Simulation summary

AlHMe2 adsorbed on amorphous Al2O3 with 7.2 OH per nm², coverage 0.90 per nm², intact by HSE06-D3//r2SCAN+rVV10 (remark: not checked against measurements; one small patch, and a learned potential made the glass; counts from the monomer, though the vapour can be largely dimers; the surface is metastable, as it has a lower form; a bond of the surface opens) => electronic adsorption energy ΔE_ads, exothermic negative -2.19 eV
AlMe2Cl adsorbed on diamond(111), with one H on each top C atom, undissociated, 1.14 molecules/nm² by r2SCAN+rVV10 (remark: not checked against measurements; counts from the monomer, though the vapour can be largely dimers) => electronic adsorption energy ΔE_ads, exothermic negative -0.46 eV